According to DFT (PBEsol), ZrTaNbVC4 (space group R3m) (+2% (0001) biaxial strain) has an a of 3.195 Å, a lattice constant c of 30.14 Å, a density of 8.676 g/cm3, an average nearest-neighbor distance ⟨d_NN⟩ of 2.210 Å, a minimum distance from Zr to its nearest neighbors of 2.289 Å and a largest Zr–ligand distance in the first coordination shell of 2.319 Å.
According to DFT (PBE), Sr2NbTiO6 (space group P4/mmm) has an a of 4.007 Å, a lattice constant c of 8.004 Å, a density of 5.324 g/cm3, an average nearest-neighbor distance ⟨d_NN⟩ of 2.147 Å, a minimum distance from Sr to its nearest neighbors of 2.743 Å and a largest Sr–ligand distance in the first coordination shell of 2.923 Å.
At the DFT (PBE) level, CsAlSeTe (space group Fmmm) shows an a of 6.994 Å, a lattice parameter b of 12.42 Å, a lattice constant c of 13.16 Å, a density of 4.257 g/cm3, an average nearest-neighbor distance ⟨d_NN⟩ of 2.772 Å and a minimum distance from Cs to its nearest neighbors of 3.497 Å.
At the r2SCAN meta-GGA level, Au2In6Sn (space group P-3m1) shows an a of 4.700 Å, a lattice constant c of 24.32 Å, a density of 8.579 g/cm3, an average nearest-neighbor distance ⟨d_NN⟩ of 2.883 Å, a minimum distance from Sn to its nearest neighbors of 3.001 Å and a largest Sn–ligand distance in the first coordination shell of 3.344 Å.
According to DFT (PBEsol), bismuth antimonate (space group P-4m2) has an a of 3.661 Å, a lattice constant c of 5.706 Å, a density of 8.572 g/cm3, an average nearest-neighbor distance ⟨d_NN⟩ of 2.185 Å, a minimum distance from Sb to its nearest neighbors of 2.084 Å and a largest Sb–ligand distance in the first coordination shell of 2.084 Å.
At the DFT (PBEsol) level, HAsTe3 (space group R-3) shows an a of 7.128 Å, a lattice constant c of 15.49 Å, a density of 6.704 g/cm3 and an average nearest-neighbor distance ⟨d_NN⟩ of 2.363 Å.
At the DFT (PBEsol) level, D019 trititanium aluminide shows an a of 5.688 Å, a lattice constant c of 4.607 Å, a density of 4.389 g/cm3 and an average nearest-neighbor distance ⟨d_NN⟩ of 2.798 Å. In experiments on Ti3Al (P63/mmc), a = 5.782, c = 4.629 Å (α2, D0_19) and the density is 4.2 g/cm³.
According to DFT (PBE), SrSnHfTiO6 (space group F-43m) has an a of 8.081 Å, a density of 6.653 g/cm3 and an average nearest-neighbor distance ⟨d_NN⟩ of 2.156 Å.
At the DFT (PBEsol) level, Hf2CoNi3Si4 (space group C222) (ε_[100] = -3%, uniaxial) shows an a of 5.073 Å, a lattice parameter b of 9.756 Å, a lattice constant c of 5.246 Å, a density of 9.010 g/cm3, an average nearest-neighbor distance ⟨d_NN⟩ of 2.341 Å and a minimum distance from Co to its nearest neighbors of 2.228 Å.
According to PBE+D3(BJ), CuMgS2 (space group P-6m2) has an a of 3.939 Å, a lattice constant c of 17.25 Å, a density of 3.267 g/cm3 and an average nearest-neighbor distance ⟨d_NN⟩ of 2.328 Å.
According to DFT (PBE), BSbO4 (space group P3121) has an a of 4.757 Å, a lattice constant c of 11.14 Å, a density of 4.484 g/cm3, an average nearest-neighbor distance ⟨d_NN⟩ of 1.554 Å and a closest interatomic contact involving boron of 1.483 Å.
According to DFT-LDA, ordered Ge0.5Si0.5SSe (space group C2) has an a of 7.781 Å, a lattice parameter b of 9.157 Å, a lattice constant c of 5.432 Å, a density of 3.847 g/cm3, an average nearest-neighbor distance ⟨d_NN⟩ of 2.196 Å and a cell angle beta (conventional cell) of 133.9 degrees.
According to DFT (PBE), ordered Sc0.875In0.125N (space group C2/m) (+1% (010) biaxial strain) has an a of 11.23 Å, a lattice parameter b of 6.385 Å, a lattice constant c of 5.613 Å, a density of 4.741 g/cm3, an average nearest-neighbor distance ⟨d_NN⟩ of 2.244 Å and a minimum distance from In to its nearest neighbors of 2.331 Å.
At the r2SCAN+rVV10 level, PbSiCTe (space group R3m) (1 GPa) shows an a of 3.784 Å, a lattice constant c of 24.73 Å, a density of 6.090 g/cm3, an average nearest-neighbor distance ⟨d_NN⟩ of 2.124 Å, a minimum distance from Pb to its nearest neighbors of 2.414 Å and a largest Pb–ligand distance in the first coordination shell of 2.414 Å.
According to DFT (PBEsol), Ti2Ta2NbRu5 (space group P4/mmm) has an a of 3.055 Å, a lattice constant c of 16.07 Å, a density of 11.69 g/cm3 and an average nearest-neighbor distance ⟨d_NN⟩ of 2.660 Å.
According to DFT (PBEsol), face-centered cubic platinum has an a of 3.917 Å, a density of 21.56 g/cm3 and an average nearest-neighbor distance ⟨d_NN⟩ of 2.770 Å. Experimentally, it has a = 3.924 Å (fcc, 298 K) and a density of 21450 kg/m³ (cubic, 293 K).